Simulation summary

Compound	Symmetry	Functional	Remark	ΔH_f [eV atom⁻¹]	experiment
NaFe₄Sb₁₂	No. 204	DFT (PBE)	-	-0.1	-
YNiAl	P-62m	DFT (PBEsol)	-	-0.6	-
SnSi3O8	P-4m2	LAK	doubtful: it includes the strain energy of another functional's geometry	-2.6	-
HgZnSe₂	No. 166	DFT (PBEsol)	-	-0.2	-
CuMnV2Se7	C2	DFT (PBEsol)	-	-0.3	-
Sc3InAl2N6	C2	rev-vdW-DF2	doubtful: it includes the strain energy of another functional's geometry	-1.5	-
MgZn2O3	P63mc	DFT (PBEsol)	-	-1.9	-
scandium nitride (ScN)	No. 194	rev-vdW-DF2	-	-1.9	ScN (Fm-3m): formation enthalpy -284.5 kJ/mol (single crystal, 298 K)
ScInAl₂N₄	No. 123	r2SCAN meta-GGA	-	-1.0	-
LiCoGa₂	No. 225	SevenNet-0 (machine-learned potential)	-	-0.3	-
HfSi₄C₅	No. 160	PET-MAD-S 1.6 (machine-learned potential)	-	-0.2	-
CrNiTe₂	No. 164	SevenNet-l3i5 (machine-learned potential)	-	-0.1	-
SiGe7	Pmm2	PBE+rVV10L	doubtful: it includes the strain energy of another functional's geometry	0.0	-
Ag2CuClBr2	P3m1	PW91	doubtful: it includes the strain energy of another functional's geometry	-0.3	-
RbFe₂F₇	No. 65	PBE+U	-	-2.7	-
Al₈C₃Sn₃	No. 12	r2SCAN meta-GGA	doubtful: it includes the strain energy of another functional's geometry	0.2	-
GdOsB4	Pbam	PBE+U	-	-0.5	-
HfPtSe₄	No. 12	DFT-LDA	-	-0.8	-
PbGeP2	P3m1	r2SCAN meta-GGA	doubtful: it includes the strain energy of another functional's geometry	0.1	-
Pb₂HfTiO₆	No. 99	MACE-MPA-0 (machine-learned potential)	-	-2.6	-
BaSnS₃	No. 194	PET-OMat-S (machine-learned potential)	-	-1.0	-
MgZnSn₂O₆	No. 146	MACE-MPA-0 (machine-learned potential)	-	-2.0	-
BaBe3O4	P-62c	DFT (PBE)	-	-2.7	-
BiSbSe4	P-6m2	PBE+D3(BJ)	-	0.0	-
SnHfSi₂O₈	No. 8	DFT (PBEsol)	-	-2.6	-
W₃NbS₄Te₄	No. 156	DFT (PBE)	doubtful: it includes the strain energy of another functional's geometry	-0.4	-
Hf₃Nb₅N₈	No. 25	WC	doubtful: it includes the strain energy of another functional's geometry	-1.8	-
FeCoC2O6	R-3	DFT (PBEsol)	doubtful: it includes the strain energy of another functional's geometry	-1.2	-
TaNbP₂	No. 59	WC	doubtful: it includes the strain energy of another functional's geometry	-0.6	-
Ru₃Pt	No. 25	MACE-MPA-0 (machine-learned potential)	-	0.0	-
antimony telluride (Sb₂Te₃)	No. 166	PBE+D3(BJ)	-	-0.1	formation enthalpy -56.5 kJ/mol (rhombohedral, 298 K)
Ti2TaW3Al10	P4mm	PET-MAD-S 1.6 (machine-learned potential)	-	-0.2	-